LDA predicts that the (110) surface of Ga2SnTe (I-42d) (6.5 Å film) (remark: doubtful) has a work function Φ of 4.64 eV.